DFT results

mBJ predicts that MgCdZn$_{4}$O$_{6}$ (P2/m, No. 10) (under biaxial strain of +1.6% in the (001) plane) has a m$_{e}$* of 0.30 m0.
DFT-PBEsol gives MgGeTi₂O₆ (R3, no. 146) (biaxially strained by +3% in the (11-20) plane) (remark: doubtful) a m$_{e}$* of 1.79 m0.